Simulation summary

When oxygen-site nitrogen (N_O) in potassium cadmium oxide (K2CdO2) (Pbcn) is calculated with r²SCAN with HSE06 band edges, the ZPL for capture of a valence-band hole (initial charge state -1) is 2.31 eV, the E_rel (h⁺ capture at q = -1) is 0.67 eV, the mean phonon energy Eph for capture of a hole by the -1 charge state is 40 meV, the lower-bound Huang-Rhys factor for capture of a hole by the defect with charge -1 is 16.6, the classical energy barrier for hole capture by multiphonon emission at charge -1 is 1.02 eV and the emission peak energy for radiative hole capture in charge state -1 is 1.65 eV.
When interstitial zinc (Zn_i) in zinc selenite (ZnSeO3) (Pnma) is calculated with r²SCAN with HSE06 band edges (remark: further charges may be stable), the ZPL for capture of a valence-band hole (initial charge state +1) is 2.73 eV, the E_rel (h⁺ capture at q = +1) is 1.06 eV, the emission peak energy for radiative hole capture in charge state +1 is 1.67 eV and the emission linewidth at 300 K for hole capture by the +1 charge state is 0.64 eV.
We ran r²SCAN with HSE06 band edges on cadmium-site lithium (Li_Cd) in cadmium zinc sulfide (CdZnS2) (Pmc21) and found that its E_ZPL (electron capture, initial charge 0) is 2.37 eV.
When interstitial N in 4H-SiC (P63mc) is calculated with DFT-HSE06, the ZPL for capture of a valence-band hole (initial charge state -1) is 2.08 eV, the E_rel (h⁺ capture at q = -1) is 1.34 eV, the mean phonon energy Eph for capture of a hole by the -1 charge state is 61 meV and the classical energy barrier for hole capture by multiphonon emission at charge -1 is 0.10 eV.
When a substitutional selenium dopant (Se_C) in diamond (carbon) is calculated with DFT-HSE06, the ZPL for capture of a valence-band hole (initial charge state +1) is 2.90 eV, the E_rel (h⁺ capture at q = +1) is 0.68 eV, the mean phonon energy Eph for capture of a hole by the +1 charge state is 91 meV, the lower-bound Huang-Rhys factor for capture of a hole by the defect with charge +1 is 7.5, the classical energy barrier for hole capture by multiphonon emission at charge +1 is 1.80 eV and the emission peak energy for radiative hole capture in charge state +1 is 2.22 eV.
We ran r²SCAN with HSE06 band edges on oxygen-site chlorine (Cl_O) in γ-tellurium(IV) oxide (4a position with (x, y, z) = (0.17, 0.25, 0.22)) and found that its ZPL for capture of a valence-band hole (initial charge state 0) is 2.86 eV, its E_rel (h⁺ capture at q = 0) is 1.07 eV, its mean phonon energy Eph for capture of a hole by the 0 charge state is 38 meV, its lower-bound Huang-Rhys factor for capture of a hole by the defect with charge 0 is 28.1, its classical energy barrier for hole capture by multiphonon emission at charge 0 is 0.76 eV and its emission peak energy for radiative hole capture in charge state 0 is 1.80 eV.
When Ho on Na's site in K3NaTh2O6 (C2/c) is calculated with r²SCAN with HSE06 band edges (remark: further charges may be stable), the ZPL for capture of a valence-band hole (initial charge state +1) is 4.35 eV, the E_rel (h⁺ capture at q = +1) is 0.91 eV, the mean phonon energy Eph for capture of a hole by the +1 charge state is 53 meV, the lower-bound Huang-Rhys factor for capture of a hole by the defect with charge +1 is 17.3, the classical energy barrier for hole capture by multiphonon emission at charge +1 is 3.24 eV and the emission peak energy for radiative hole capture in charge state +1 is 3.44 eV.
We ran r²SCAN with HSE06 band edges on Li on Cd's site in Mg2CdZnO4 (I-42m) (remark: further charges may be stable) and found that its E_ZPL (electron capture, initial charge 0) is 1.81 eV, its Franck–Condon shift for electron capture at charge 0 is 0.85 eV, its average phonon energy for electron capture in charge state 0 is 52 meV, its lower limit of the Huang-Rhys parameter for electron capture at q = 0 is 16.2, its classical barrier height Eb for radiationless electron capture at defect charge 0 is 0.27 eV and its photoluminescence peak energy for radiative recombination of a conduction-band electron with the defect in charge state 0 is 0.96 eV.
We ran r²SCAN with HSE06 band edges on interstitial osmium (Os_i) in lithium magnesium osmium hydride (LiMg4Os2H13) (P63/mmc) and found that its E_ZPL (electron capture, initial charge +1) is 2.35 eV, its Franck–Condon shift for electron capture at charge +1 is 1.78 eV, its average phonon energy for electron capture in charge state +1 is 35 meV and its classical barrier height Eb for radiationless electron capture at defect charge +1 is 0.05 eV.
When a vacant titanium site (Va_Ti) in hafnium titanium oxide (Hf3TiO8) (P-1) is calculated with r²SCAN with HSE06 band edges (remark: further charges may be stable), the E_ZPL (electron capture, initial charge -3) is 2.61 eV, the Franck–Condon shift for electron capture at charge -3 is 1.34 eV, the average phonon energy for electron capture in charge state -3 is 54 meV, the lower limit of the Huang-Rhys parameter for electron capture at q = -3 is 24.9, the classical barrier height Eb for radiationless electron capture at defect charge -3 is 0.30 eV and the photoluminescence peak energy for radiative recombination of a conduction-band electron with the defect in charge state -3 is 1.27 eV.
We ran r²SCAN+rVV10 with HSE06 band edges on a vacant tellurium site (Va_Te) in Te2SO7 (Pmn21) (remark: further charges may be stable; The perfect crystal gains by a distortion that a defect or a carrier set off in another calculation, so it is probably unstable at 0 K, and these numbers are for the undistorted form) and found that its E_ZPL (electron capture, initial charge -3) is 2.68 eV, its Franck–Condon shift for electron capture at charge -3 is 1.48 eV, its average phonon energy for electron capture in charge state -3 is 57 meV, its classical barrier height Eb for radiationless electron capture at defect charge -3 is 0.24 eV, its photoluminescence peak energy for radiative recombination of a conduction-band electron with the defect in charge state -3 is 1.20 eV and its emission linewidth at 300 K for electron capture by the -3 charge state is 0.76 eV.
When scandium-site manganese (Mn_Sc) in B-type scandium sesquioxide (C2/m) (4i site at (0.47, 0, 0.18)) is calculated with r²SCAN with HSE06 band edges (remark: further charges may be stable), the E_ZPL (electron capture, initial charge +1) is 2.70 eV, the Franck–Condon shift for electron capture at charge +1 is 1.30 eV, the average phonon energy for electron capture in charge state +1 is 66 meV, the lower limit of the Huang-Rhys parameter for electron capture at q = +1 is 19.6, the classical barrier height Eb for radiationless electron capture at defect charge +1 is 0.38 eV and the photoluminescence peak energy for radiative recombination of a conduction-band electron with the defect in charge state +1 is 1.41 eV.